Relaxed structures from a DFT study of Cl on N's site in a stack of amorphous HfO2 between TiN(001) electrodes

They can include metastable forms and reference structures, such as a clean host or a free molecule. Learned potentials proposed many of the starting structures, and made any amorphous part.

A periodic cell (ClHf53N64O106Ti65), relaxed in r2SCAN:
289
Lattice="10.79 0 0 0 10.79 0 -0.3902 -0.1193 27.2244" pbc="T T T"
Ti 2.405 0.715 0.047
N 4.484 1.158 0.049
Ti 1.621 4.916 0.049
Ti 5.703 5.717 0.024
N 1.151 6.936 0.022
Ti 3.243 7.333 0.048
N 0.323 0.307 0.051
Ti 6.537 1.666 0.069
N 8.627 1.985 0.066
Ti 10.693 2.309 0.084
Ti 8.167 4.062 0.06
N 7.774 6.141 0.051
Ti 9.851 6.545 0.083
Ti 7.322 8.139 0.062
Ti 0.752 9.032 0.094
Ti 4.874 9.878 0.069
Ti 9.077 10.772 0.111
Ti 2.825 9.444 2.049
N 2.404 0.733 2.124
Ti 4.476 1.154 2.124
N 6.543 1.574 2.138
Ti 8.62 1.986 2.15
N 10.703 2.39 2.127
Ti 2.001 2.8 2.086
N 4.057 3.228 2.093
Ti 6.121 3.633 2.114
N 8.203 4.058 2.132
Ti 10.294 4.471 2.079
N 1.574 4.874 2.107
Ti 3.629 5.3 2.083
N 5.711 5.716 2.095
Ti 7.784 6.132 2.138
N 9.861 6.541 2.136
Ti 1.152 6.938 2.132
N 3.232 7.366 2.105
Ti 5.317 7.791 2.12
N 7.372 8.209 2.12
Ti 9.442 8.611 2.076
N 0.742 9.031 2.142
N 4.884 9.866 2.135
Ti 6.94 10.301 2.059
N 9.036 10.705 2.144
Ti 0.327 0.331 2.152
Ti 2.405 0.725 4.243
Ti 10.702 2.394 4.224
N 1.979 2.806 4.213
Ti 4.035 3.234 4.24
N 6.129 3.641 4.231
N 10.289 4.471 4.213
Ti 1.57 4.879 4.206
N 3.638 5.3 4.228
Ti 5.708 5.731 4.238
N 7.795 6.133 4.241
Ti 9.866 6.548 4.245
N 1.154 6.963 4.216
Ti 3.227 7.383 4.21
N 5.305 7.797 4.205
Ti 7.385 8.223 4.231
N 9.458 8.622 4.234
Ti 0.74 9.045 4.226
N 2.813 9.453 4.228
Ti 4.889 9.859 4.243
N 6.964 10.278 4.231
N 0.324 0.317 4.255
N 4.469 1.153 4.25
Ti 6.548 1.539 4.262
N 8.624 1.976 4.256
Ti 8.226 4.053 4.251
Ti 9.035 10.692 4.26
Ti 6.125 3.633 6.234
Ti 0.317 0.317 6.349
N 2.387 0.752 6.345
Ti 1.964 2.798 6.329
Ti 10.307 4.48 6.322
N 5.721 5.717 6.332
N 9.877 6.541 6.339
Ti 1.139 6.98 6.286
N 3.228 7.383 6.298
Ti 5.317 7.801 6.286
N 7.398 8.2 6.332
N 0.737 9.043 6.327
N 4.887 9.877 6.334
Ti 4.462 1.187 6.394
N 6.548 1.561 6.362
Ti 8.61 1.983 6.368
N 10.688 2.389 6.365
N 4.045 3.228 6.35
N 8.215 4.042 6.358
N 1.571 4.892 6.351
Ti 3.65 5.277 6.378
Ti 7.805 6.105 6.353
Ti 9.489 8.613 6.365
Ti 2.788 9.474 6.399
Ti 6.976 10.281 6.383
N 9.041 10.691 6.374
Ti 3.196 7.379 8.27
Ti 2.329 0.716 8.413
Ti 6.614 1.284 8.417
Ti 3.756 3.247 8.404
Ti 8.495 4.044 8.4
Ti 5.679 5.999 8.375
Ti 9.968 6.563 8.414
N 1.175 6.99 8.41
N 5.296 7.854 8.428
Ti 7.42 8.257 8.396
Ti 0.732 9.018 8.387
Ti 4.913 9.799 8.381
N 8.578 1.956 8.543
Ti -0.056 2.398 8.508
N 1.902 2.814 8.482
N 10.345 4.483 8.462
Ti 1.488 4.936 8.489
N 3.65 5.347 8.535
N 7.811 6.1 8.484
N 9.506 8.605 8.549
N 2.824 9.431 8.538
Ti 9.074 10.667 8.458
N 0.316 0.321 8.552
N 4.448 1.195 8.554
N 6.99 10.188 8.589
Cl 6.121 3.605 8.832
O 5.731 5.821 10.435
O 10.426 2.277 10.507
O 8.298 4.074 10.462
O 7.656 8.141 10.488
O 0.759 9.225 10.526
O 2.44 0.571 10.628
O 6.545 1.237 10.592
O 3.967 3.332 10.63
O 1.67 5.219 10.583
Hf 7.713 5.989 10.629
O 9.847 6.507 10.594
O 4.787 10.041 10.648
Hf 4.429 1.405 10.71
Hf 3.755 5.351 10.725
Hf 2.837 9.248 10.675
O 9.028 10.633 10.697
Hf 0.317 0.569 11.223
Hf 8.361 2.203 11.193
O 3.416 7.385 11.165
Hf 9.728 8.501 11.183
Hf 6.766 9.862 11.291
Hf 0.54 5.584 12.182
O 5.713 8.459 12.547
O 7.239 3.037 12.682
O 7.654 6.115 12.69
O 8.333 9.003 12.657
O 1.288 1.359 12.813
O 4.168 1.621 12.781
O 9.586 1.551 12.793
O 4.221 5.405 12.812
O 10.491 7.402 12.791
O 2.632 9.274 12.835
O -0.109 9.911 12.807
O 6.961 0.24 12.974
O 10.006 4.317 12.982
O 1.877 3.996 13.063
Hf 3.975 7.481 13.28
O 1.869 6.595 13.536
Hf 3.784 3.589 13.689
Hf 2.794 0.427 13.761
Hf 7.795 4.449 13.841
Hf 7.198 7.764 13.83
Hf 8.959 10.657 13.815
Hf 0.391 2.852 13.968
Hf 0.826 8.458 14.143
O 5.474 7.163 14.691
O 4.428 10.27 14.74
Hf 6.097 0.711 14.795
O 2.446 2.192 14.845
O 7.38 9.397 15.031
O 5.005 2.342 15.139
O 6.266 4.689 15.07
O 8.041 1.195 15.156
O 2.936 7.883 15.183
O 1.748 10.14 15.186
O 9.936 9.564 15.312
O 8.953 3.861 15.378
O 0.581 4.614 15.442
O 8.172 6.549 15.38
O -0.095 1.528 15.491
O 3.447 4.52 15.479
Hf 2.043 5.97 15.614
O 0.288 7.151 15.8
Hf 9.743 5.503 16.411
Hf 6.204 6.178 16.385
Hf 3.752 9.393 16.46
Hf 3.545 2.607 16.611
O 6.216 -0.04 16.749
Hf 9.028 2.283 16.654
Hf 0.403 10.62 16.655
Hf 8.022 9.599 16.953
O 3.288 0.658 17.077
O 4.791 7.745 17.127
O 9.328 0.407 17.404
O 7.361 2.406 17.682
O 10.195 3.628 17.705
O 7.677 5.253 17.702
O 2.1 6.362 17.684
O 1.974 9.285 17.718
O 5.014 5.175 17.802
O 7.258 7.861 17.861
O 4.94 2.502 18.046
O 2.369 3.592 17.989
O 10.126 9.093 17.991
O 1.018 1.089 18.127
O 10.053 6.399 18.277
Hf 0.795 7.734 18.532
O 4.488 9.869 18.487
Hf 5.957 0.814 18.684
Hf 6.396 3.843 18.694
O 7.574 10.402 18.864
Hf 3.29 5.221 18.953
Hf 2.677 0.102 19.059
Hf 0.683 2.878 19.123
Hf 5.386 8.086 19.057
Hf 8.313 6.51 19.411
Hf 9.524 10.38 19.605
O 9.741 1.596 19.792
O 3.798 7.038 19.937
O 6.828 2.113 20.086
O 6.379 6.617 20.091
O 0.709 10.037 20.108
O 4.436 1 20.198
O 4.696 4.212 20.231
O 7.628 4.537 20.238
O 8.651 8.472 20.198
O 1.958 1.633 20.422
O 2.067 4.359 20.406
O 1.151 7.085 20.396
O 10.347 3.815 20.557
O 5.955 9.335 20.612
O 3.057 9.64 20.762
Hf 8.538 2.801 20.873
O 9.369 6.247 21.198
Hf 3.437 2.842 21.488
Hf 0.446 5.355 21.51
Hf 5.747 5.367 21.683
Hf 1.508 -0.021 21.839
Hf 2.787 7.637 21.771
Hf 7.655 9.063 21.846
Hf 4.718 10.437 21.814
O 9.066 10.619 21.789
O 3.295 0.957 22.558
O 6.656 7.236 22.643
O 4.979 3.497 22.695
O 4.167 6.165 22.666
O 8.415 2.366 22.782
O 1.716 6.234 22.832
O 4.274 8.663 22.78
O 2.221 3.545 22.949
O 1.71 9.112 22.921
O 0.541 1.213 23.047
O 7.09 4.777 23.013
O 6.441 10.383 22.953
O 10.076 4.8 23.116
Hf 8.547 6.197 23.066
O 8.996 8.203 23.103
Hf 9.438 0.992 23.596
Hf 2.956 5.235 24.309
Hf 5.173 7.555 24.306
Hf 5.937 3.593 24.596
Hf 1.726 2.385 24.664
O 5.129 5.553 24.989
O 3.087 7.257 24.985
Hf 2.327 9.278 24.971
O 8.565 10.519 24.953
O 6.115 1.618 25.073
O 10.352 2.302 25.057
O 3.618 3.307 25.095
Hf 9.845 4.317 25.107
O 1.195 4.558 25.148
O 9.253 6.389 25.052
O 6.942 8.282 25.113
Hf 9.209 8.474 25.118
O 4.545 9.544 25.122
Hf 6.396 10.449 25.067
O 2.131 0.505 25.161
O 7.858 3.892 25.244
O 0.339 8.935 25.21
N 1.611 2.641 27.065
N 5.73 3.56 27.085
N 2.431 9.298 27.13
Ti 3.676 3.096 27.203
N 9.9 4.335 27.207
N 3.246 5.182 27.17
N 4.919 7.656 27.191
N 9.042 8.52 27.216
N 6.569 10.213 27.176
